At the r²SCAN level, HfScGe2Sb2 (Imma) shows a Sc–neighbour distance averaged over the 9 closest atoms of 2.945 Å.